Formula; Space group; Case; Functional; Remark; Result
Nb2CSTe; P3m1; bismuth substituting for tellurium (Bi(Te)), site fraction 1/7; LDA; -; theoretical gap between filled and empty levels 0.000 eV
AuInTe2; -; neutral missing gold atom (v(Au)) in a sheet, 32-atom host supercell; PBEsol; -; theoretical gap between filled and empty levels 0.422 eV
argutite (germanium oxide); -; rhodium substituting for germanium (Rh(Ge)), site fraction 1/8; DD-RSH-CAM; -; "theoretical gap between filled and empty levels 3.736 eV; net spin moment of the cell 1 μB"
InGa2P3; P3m1; neutral Ga vacancy (site 1 of 4), 36-atom cell; PBEsol; -; theoretical gap between filled and empty levels 0.000 eV
Si2SSe3; Cm; I substituting for Se (site 1 of 3), 1 in 24; M08-HX; -; "theoretical gap between filled and empty levels 2.627 eV; net spin moment of the cell 1 μB; largest spin moment on one atom 0.153 μB"
Cu2CdSiS2Se2; C2; Bi substituting for Cd, 1 in 4; HSE06; -; theoretical gap between filled and empty levels 0.000 eV
ordered Cd0.75Hg0.25Se0.5Te0.5; Amm2; antimony substituting for tellurium (Sb(Te)), site fraction 1/8; PBEsol; -; theoretical gap between filled and empty levels 0.000 eV
Sc3GaAl2N6; P-3m1; neutral missing scandium atom (v(Sc)) (site 2 of 2), 48-atom host supercell; DD-r2SCANH; -; "theoretical gap between filled and empty levels 0.000 eV; net spin moment of the cell 1 μB; largest spin moment on one atom 0.198 μB"
KSb2Se4; P-1; neutral selenium antisite on the antimony site (Se(Sb)) (5-fold site), 28-atom host supercell; r2SCANh; -; "theoretical gap between filled and empty levels 0.829 eV; net spin moment of the cell 1 μB; largest spin moment on one atom 0.306 μB"
lanarkite-type dilead molybdate; -; hydrogen substituting for oxygen (H(O)) (site 3 of 4), site fraction 1/20; r2SCAN; -; theoretical gap between filled and empty levels 1.084 eV
TlSe-type In0.5Ga0.5Te; -; cobalt substituting for gallium (Co(Ga)), site fraction 1/8; HSE06; doubtful: the moment doesn't fit the electron count, so bands are partly filled on this k-mesh; "theoretical gap between filled and empty levels 0.000 eV; net spin moment of the cell 3.25 μB; largest spin moment on one atom 2.571 μB"
MgPbSnSe3; P3m1; neutral Pb-on-Se antisite (next to 3 Mg and 3 Sn), 54-atom cell; r2SCAN+rVV10; doubtful: the moment doesn't fit the electron count, so bands are partly filled on this k-mesh; theoretical gap between filled and empty levels 0.000 eV
Sr5Bi2O2; P4/mmm; fluorine substituting for oxygen (F(O)), site fraction 1/8; BLYP; -; theoretical gap between filled and empty levels 0.000 eV
LaCuO3; P2_1/c; neutral missing lanthanum atom (v(La)), 40-atom host supercell; r2SCANh; -; "theoretical gap between filled and empty levels 0.861 eV; net spin moment of the cell 3 μB; largest spin moment on one atom 0.641 μB"
Pb5SnS4Se2; Pm; neutral missing selenium atom (v(Se)) (next to 6 Pb), 24-atom host supercell; HSE06; -; theoretical gap between filled and empty levels 0.139 eV
PbSnS2; P1; bismuth substituting for tin (Bi(Sn)) (site 3 of 3), site fraction 1/6; LDA; -; theoretical gap between filled and empty levels 0.000 eV